[r²SCAN+U] double perovskite LiLa2NbO6, spin polarization neglected: volume = 12.9 Å³/atom
[r²SCAN] Y-Cu-Tl compound Y2Cu2Tl (Cmmm, no. 65): volume = 21.6 Å³/atom
[r²SCAN+rVV10] LaY2TaO7 (lanthanum yttrium tantalum oxide) (Cmcm, no. 63): volume = 13.7 Å³/atom
[r²SCAN] Sc3Ru3BP2 (P-62m): volume = 14.1 Å³/atom
[r²SCAN] Li-Au-Bi compound LiAuBi (F-43m, no. 216): volume = 23.2 Å³/atom
[r²SCAN+rVV10] ordered Mg0.5Hg0.5Se (Pmn21, no. 31): volume = 27.4 Å³/atom
[r²SCAN] Pb3SnO8 (lead tin oxide) (Immm, no. 71): volume = 13.6 Å³/atom
[r²SCAN] Sc2PtGe (scandium platinum germanide) (P21/m, no. 11): volume = 19.1 Å³/atom
[HSE06] CuCdAlTe3 (copper cadmium aluminum telluride) (Cm, no. 8): volume = 30.0 Å³/atom
[r²SCAN+D4] zirconium pentatelluride (ZrTe5) (Cmcm, no. 63): volume = 34.4 Å³/atom
[r²SCAN+rVV10] Nb4NiGe (niobium nickel germanide) (P4/mcc, no. 124): volume = 16.2 Å³/atom
[r²SCAN] WSi (tungsten silicide) (Cmcm, no. 63): volume = 14.1 Å³/atom
[r²SCAN] ZnAlAsS (Pmm2, no. 25): volume = 21.2 Å³/atom
[r²SCAN+U] Bi2FeO6 (bismuth iron oxide) (P312, no. 149): volume = 13.1 Å³/atom
[r²SCAN] CsSmCdS3 (cesium samarium cadmium sulfide) (Cmcm, no. 63): volume = 29.9 Å³/atom
[r²SCAN] BaP8 (barium phosphide) (P-1, no. 2): volume = 22.5 Å³/atom